Computed values

| Compound | Case | Method | Remark | Initial-state contribution to the O 1s binding energy shift from the average over O atoms in the defect-free film [eV] | Defect-induced initial-state shift in the O 1s binding energy of the same atom [eV] |
|---|---|---|---|---|---|
| amorphous 2:3:1 indium-gallium-zinc oxide | O atom (bonded to 2 In and 1 Ga; 3.88 Å from the defect) at interstitial H (charge +1; as a hydroxyl; nearest metals Ga at 2.4 Å, In at 2.5 Å, Ga at 2.5 Å, Ga at 2.8 Å and Ga at 3.0 Å) | r2SCAN | not checked against measurements; a learned potential made the glass; includes a lasting rearrangement of the glass; without the cell's charged background, about 0.2 eV higher per unit of positive charge; with the core hole its sign may differ | 0.12 | 0.31 |